Simulation summary

Task: estimate the PBEsol result for MgInAlO₄ (R3m, no. 160).
Answer: ρ_calc 4.887 g/cm³, average nearest-neighbor distance 1.944 Å, lattice parameter along the a axis 3.281 Å, lattice parameter c 25.16 Å and mean distance between the magnesium site and the 4 closest atoms 1.967 Å

Q: What does PBEsol give for rock-salt CaO (Fm-3m) (+1.5% uniaxial strain along [001])?
A: The ρ_calc is 3.405 g/cm³, the average nearest-neighbor distance is 2.377 Å, the d_min(Ca–first shell) is 2.377 Å, the d_max from Ca to its first coordination shell is 2.420 Å and the mean lateral strain ε_lat is -0.299 %.
When unstrained CaO (Fm-3m) is measured, the density is 3.25 g/cm³ (298 K).

Q: What does PBEsol give for 3C-SiC (F-43m) (-1.2% uniaxial strain along [110])?
A: The ρ_calc is 3.230 g/cm³, the average nearest-neighbor distance is 1.881 Å, the d_min(Si–first shell) is 1.881 Å, the d_max from Si to its first coordination shell is 1.889 Å and the mean lateral strain ε_lat is 0.190 %.
When unstrained SiC (β, cubic, F-43m) is measured, the density is 3.21 g/cm³ (theoretical).

Task: estimate the PBEsol result for TaWN (P3m1, no. 156).
Answer: ρ_calc 16.60 g/cm³, average nearest-neighbor distance 2.129 Å, lattice parameter along the a axis 3.040 Å, lattice parameter c 4.736 Å and mean distance between the nitrogen site and the 6 closest atoms 2.136 Å

Q: What does PBEsol give for D022 NbAl₃?
A: The ρ_calc is 4.611 g/cm³, the average nearest-neighbor distance is 2.703 Å, the lattice parameter along the a axis is 3.823 Å, the lattice parameter c is 8.567 Å and the mean distance between the niobium site and the 12 closest atoms is 2.815 Å.
Experimentally, it has a = 3.844, c = 8.605 Å (D022). Experimentally, NbAl3 (DO22, I4/mmm) has a density of 4.5 g/cm³ (approximate).

Task: estimate the PBEsol result for ordered CuBr₀.₂₅Cl₀.₇₅ (P-43m, no. 215).
Answer: ρ_calc 4.729 g/cm³, average nearest-neighbor distance 2.309 Å, lattice parameter along the a axis 5.368 Å, average distance between Br and its 4 nearest neighbours 2.428 Å and average distance between Cl and its 4 nearest neighbours 2.292 Å

Task: estimate the PBEsol result for AlBNSb (R3m, no. 160).
Answer: ρ_calc 5.001 g/cm³, average nearest-neighbor distance 1.842 Å, lattice parameter along the a axis 3.398 Å, lattice parameter c 17.29 Å and mean distance between the antimony site and the 3 closest atoms 2.213 Å

Q: What does PBEsol give for L12 ZrIr₃?
A: The ρ_calc is 18.20 g/cm³, the average nearest-neighbor distance is 2.782 Å, the lattice parameter along the a axis is 3.935 Å and the mean distance between the zirconium site and the 12 closest atoms is 2.782 Å.
Experimentally, it has a = 3.94 Å (L1_2).